DFT results

At the r2SCAN+rVV10 level, Sc$_{7}$As$_{2}$Te$_{2}$ (Imm2, #44) shows a B$_{0}$ of 82 GPa. According to r2SCAN+rVV10, Ba$_{2}$NiGa (Amm2, #38) has a shear modulus μ of 5 GPa and a modulus of elasticity in tension of 15 GPa. According to r2SCAN+rVV10, D8m pentamolybdenum trisilicide has a principal plasma energy ratio ħω_p,mid/ħω_p,max of 1, a fraction of incident solar radiation absorbed by a flat surface of 38 %, a luminous transmittance in daylight (10 nm film) of 20 %, a −Re(ε)/Im(ε) at a wavelength of 633 nm of 0.00, a reflectance at 633 nm of 55 % and a reflectance contrast between polarisations at 633 nm of 5 points. According to DFT-r2SCAN, Fe$_{5}$Ni$_{2}$ (I4/mmm, #139) (remark: the magnetic order is undecided) has a maximum magnetic moment on an individual atom of 2.97 μB, a μ$_{0M}$ of 2.19 T, an abs(P(E$_{F}$)) of 67 % and an E(lowest non-FM order) − E(FM) of 3 meV per magnetic atom.